the (001) tetragonal ordered BaZr₀.₇₅Ti₀.₂₅O₃ surface (P4/mmm) was studied in DFT-r2SCAN (remark: with the H2O split), where its H₂O adsorption energy (ΔE_ads) at a cationic metal or metalloid center equals -1.20 eV and its ΔΔE_ads(H₂O − NH₃) at a metal/metalloid ion site equals -0.36 eV.
monoclinic Li₅V₄O₁₂F (P2₁/c) was studied in DFT-HSE06, where its calculated minimum vertical gap between the valence and conduction bands equals 4.07 eV.
Within DFT-r2SCAN, triclinic ZnAl₃GeN₅ (P1) is found to have a bulk modulus K of 201 GPa.
hexagonal Fe₂GaSb (P6̄m2) was studied in DFT-r2SCAN, where its calculated density equals 7.28 g/cm³, its energy above the lowest-energy combination of other phases equals 279 meV/atom, its cohesive energy Ec equals 3.52 eV per atom and its density of states at the Fermi level equals 0.63 per eV per atom.